First-principles data

[rev-vdW-DF2] Al(C2H5)2F(ads) on CoAl(110) with Al/Co termination (remark: some starts fell apart, so it may be short-lived): Al-F bond length of the adsorbed species = 1.84 Å